C14H20MnN2O10 (P-1) by rVV10 → Hill-averaged shear modulus GH 8.09 GPa, Hill Young's modulus EH 21.45 GPa, maximum spin magnetic moment on a single atom 4.353 μ_B, Poisson's ratio from the Hill-averaged bulk and shear moduli 0.326
Ga2SbP (Pmc21), on the lattice of Ga2AsP by PET-OMAD-S+D3(BJ) (machine-learned potential) → Hill-averaged shear modulus GH 31.90 GPa, Hill Young's modulus EH 87.46 GPa, Poisson's ratio from the Hill-averaged bulk and shear moduli 0.371, polycrystalline longitudinal sound velocity 5.150 km/s, transverse acoustic velocity vT in polycrystalline form 2.333 km/s, Debye temperature derived from elastic moduli 285.2 K
Nb3ZnIn2 (P4/mmm), on the lattice of Zr3ZnIn2 by DFT (PBEsol) → Hill-averaged shear modulus GH 41.78 GPa, Hill Young's modulus EH 106.8 GPa, elastic tensor component C11 150.0 GPa, elastic tensor component C12 30.83 GPa, elastic tensor component C13 55.54 GPa, elastic tensor component C33 136.7 GPa
Mo2RuCo3 (R-3m) by PET-OMat-S (machine-learned potential) → Hill-averaged shear modulus GH 118.0 GPa, Hill Young's modulus EH 302.9 GPa, elastic tensor component C11 388.5 GPa, elastic tensor component C12 149.9 GPa, elastic tensor component C13 155.9 GPa, elastic tensor component C33 400.7 GPa
LaPdCuLi (R3m) by PET-OMat-S (machine-learned potential) → Hill-averaged shear modulus GH 24.22 GPa, Hill Young's modulus EH 63.70 GPa, elastic tensor component C11 87.47 GPa, elastic tensor component C12 35.60 GPa, elastic tensor component C13 44.00 GPa, elastic tensor component C33 96.64 GPa
CaPdPO6 (P312) by DFT (r2SCAN) → Hill-averaged shear modulus GH 64.53 GPa, Hill Young's modulus EH 166.2 GPa, elastic tensor component C11 298.6 GPa, elastic tensor component C12 131.3 GPa, elastic tensor component C13 70.99 GPa, elastic tensor component C33 141.4 GPa
MgCu4P2 (R-3m) by SevenNet-0 (machine-learned potential) → Hill-averaged shear modulus GH 15.53 GPa, Hill Young's modulus EH 44.54 GPa, elastic tensor component C11 181.5 GPa, elastic tensor component C12 135.7 GPa, elastic tensor component C13 73.67 GPa, elastic tensor component C33 131.6 GPa
HfCoAl5 (P4/mmm) by PET-OMat-S (machine-learned potential) → Hill-averaged shear modulus GH 75.14 GPa, Hill Young's modulus EH 184.2 GPa, elastic tensor component C11 217.1 GPa, elastic tensor component C12 52.28 GPa, elastic tensor component C13 59.73 GPa, elastic tensor component C33 230.6 GPa
Ba2Ca4TiO8 (I4/mmm) by rigid-ion Morse (force field) → Hill-averaged shear modulus GH 39.42 GPa, Hill Young's modulus EH 101.3 GPa, elastic tensor component C11 162.7 GPa, elastic tensor component C12 52.16 GPa, elastic tensor component C13 30.53 GPa, elastic tensor component C33 155.7 GPa
HfNbCSb (P-3m1) by PET-OMAD-S (machine-learned potential) → Hill-averaged shear modulus GH 81.15 GPa, Hill Young's modulus EH 208.3 GPa, elastic tensor component C11 243.8 GPa, elastic tensor component C12 105.1 GPa, elastic tensor component C13 123.0 GPa, elastic tensor component C33 256.2 GPa
BaGaP2O8 (C2/m) by MACE-MPA-0 (machine-learned potential) → Hill-averaged shear modulus GH 34.92 GPa, Hill Young's modulus EH 88.20 GPa, Poisson's ratio from the Hill-averaged bulk and shear moduli 0.263, polycrystalline longitudinal sound velocity 5.318 km/s, transverse acoustic velocity vT in polycrystalline form 3.016 km/s, Debye temperature derived from elastic moduli 411.3 K
Pb2NiWO6 (C2/m) by CHGNet 0.3.0 (machine-learned potential) → Hill-averaged shear modulus GH 35.16 GPa, Hill Young's modulus EH 97.07 GPa, Poisson's ratio from the Hill-averaged bulk and shear moduli 0.380, polycrystalline longitudinal sound velocity 4.367 km/s, transverse acoustic velocity vT in polycrystalline form 1.919 km/s, Debye temperature derived from elastic moduli 273.7 K
CrCoFe6 (I4/mmm) by DFT (PBEsol) (remark: doubtful) → Hill-averaged shear modulus GH 93.80 GPa, Hill Young's modulus EH 246.3 GPa, Poisson's ratio from the Hill-averaged bulk and shear moduli 0.313, polycrystalline longitudinal sound velocity 6.371 km/s, transverse acoustic velocity vT in polycrystalline form 3.323 km/s, Debye temperature derived from elastic moduli 499.3 K
Y2CoPt3Si4 (P-4m2) by SevenNet-l3i5 (machine-learned potential) → Hill-averaged shear modulus GH 38.01 GPa, Hill Young's modulus EH 105.2 GPa, elastic tensor component C11 188.8 GPa, elastic tensor component C12 113.0 GPa, elastic tensor component C13 140.5 GPa, elastic tensor component C33 207.9 GPa
Fe5PdNi6 (Immm) by EAM (force field) → Hill-averaged shear modulus GH 52.11 GPa, Hill Young's modulus EH 139.3 GPa, Poisson's ratio from the Hill-averaged bulk and shear moduli 0.337, polycrystalline longitudinal sound velocity 4.912 km/s, transverse acoustic velocity vT in polycrystalline form 2.435 km/s, Debye temperature derived from elastic moduli 359.3 K
LuTiZr6 (P-6m2) by MACE-MPA-0 (machine-learned potential) → Hill-averaged shear modulus GH 36.64 GPa, Hill Young's modulus EH 96.28 GPa, elastic tensor component C11 129.6 GPa, elastic tensor component C12 63.62 GPa, elastic tensor component C13 58.67 GPa, elastic tensor component C33 156.7 GPa
Ti3MoGe2 (P-3m1) by PET-OMat-S (machine-learned potential) → Hill-averaged shear modulus GH 53.42 GPa, Hill Young's modulus EH 143.6 GPa, elastic tensor component C11 236.7 GPa, elastic tensor component C12 147.0 GPa, elastic tensor component C13 65.02 GPa, elastic tensor component C33 358.8 GPa
Mn3HgS2Se2 (R3m) by SevenNet-0 (machine-learned potential) → Hill-averaged shear modulus GH 12.54 GPa, Hill Young's modulus EH 34.84 GPa, elastic tensor component C11 71.48 GPa, elastic tensor component C12 43.63 GPa, elastic tensor component C13 40.03 GPa, elastic tensor component C33 79.96 GPa
AgNa4Cl5 (Immm) by DFT (r2SCAN) → Hill-averaged shear modulus GH 15.23 GPa, Hill Young's modulus EH 39.25 GPa, Poisson's ratio from the Hill-averaged bulk and shear moduli 0.289, polycrystalline longitudinal sound velocity 4.233 km/s, transverse acoustic velocity vT in polycrystalline form 2.307 km/s
Hf2PdS6 (P-1) by SevenNet-0+D3(BJ) (machine-learned potential) (remark: doubtful: it relaxed to a cell whose proportions differ from the given one's by over 8%) → Hill-averaged shear modulus GH 27.02 GPa, Hill Young's modulus EH 69.53 GPa, Poisson's ratio from the Hill-averaged bulk and shear moduli 0.286
Ge2BiSbS6 (Cm) by PET-MAD-S 1.6 (machine-learned potential) → Hill-averaged shear modulus GH 11.62 GPa, Hill Young's modulus EH 30.01 GPa, Poisson's ratio from the Hill-averaged bulk and shear moduli 0.291, polycrystalline longitudinal sound velocity 2.882 km/s, transverse acoustic velocity vT in polycrystalline form 1.564 km/s, Debye temperature derived from elastic moduli 181.8 K
Zr4GaB (P4/mcc) by PET-OMAD-S (machine-learned potential) → Hill-averaged shear modulus GH 44.81 GPa, Hill Young's modulus EH 117.5 GPa, elastic tensor component C11 152.8 GPa, elastic tensor component C12 83.17 GPa, elastic tensor component C13 84.54 GPa, elastic tensor component C33 127.8 GPa
Fe3Co4Ni3 (P3m1) by MACE-MPA-0 (machine-learned potential) → Hill-averaged shear modulus GH 62.56 GPa, Hill Young's modulus EH 166.4 GPa, elastic tensor component C11 257.3 GPa, elastic tensor component C12 142.0 GPa, elastic tensor component C13 84.79 GPa, elastic tensor component C33 327.8 GPa
ordered CdS0.25Te0.75 (R3m) by DFT (PBEsol) → Hill-averaged shear modulus GH 14.31 GPa, Hill Young's modulus EH 38.77 GPa, elastic tensor component C11 67.36 GPa, elastic tensor component C12 33.94 GPa, elastic tensor component C13 31.03 GPa